Computed values

Q: What does PBE give for tetragonal Al2NbO12Pb4Ta (space group I4/mmm, tetragonal) (on the lattice of Ba4Al2TaNbO12)?
A: The average nearest-neighbor distance ⟨dNN⟩ is 2.145 Å and the ⟨d⟩ from the Pb site to its 12 NNs is 2.863 Å.

Task: estimate the LDA result for Cd2BiBr (space group P-6m2).
Answer: E_f -0.2 eV atom⁻¹

Q: What does PBEsol give for tetragonal CaMgSi (calcium magnesium silicide) (space group P4/nmm, tetragonal)?
A: The crystallographic density Dx is 2.242 g/cm³, the average nearest-neighbor distance ⟨dNN⟩ is 2.856 Å, the length of lattice vector a is 4.342 Å, the cell length c is 7.266 Å and the ⟨d⟩ from the Ca site to its 9 NNs is 3.228 Å.

Q: What does PBEsol give for Cd3SSeTe (space group Cc)?
A: The crystallographic density Dx is 5.526 g/cm³, the average nearest-neighbor distance ⟨dNN⟩ is 2.594 Å, the length of lattice vector a is 7.504 Å, the lattice constant b is 13.03 Å, the cell length c is 7.500 Å and the lattice parameter β (conventional cell) is 109.3 deg.